Calculated properties

At the ωB97M-V/SMD//B3LYP-D4 level, the Si–N bond-breaking reaction between H3PO4 and Si(NH2)2F-N(SiH3)2 (silicon nitride in the cluster approximation) under aqueous conditions (extra explicit waters: 3, etchant: 1 M, mechanism: associative) (remark: this method missed its lab check) shows a relative electronic energy of the product complex (separated reactants set to zero) of -168.1 kJ mol⁻¹.

At the rev-vdW-DF2 level, the band of the scissor of SiH2 bonded to Cl and Ge (one mode per cell) at the reacting site after the step SiH2Cl2(g) → SiH2Cl* + Cl* (at two bonded surface atoms (bare Ge and bare Ge)) on otherwise H-covered Si(110) (1.3 nm² cell) (remark: not checked against measurements; the product may have lower forms) shows an IR intensity per cell with the field normal to the surface of 4.3 km/mol.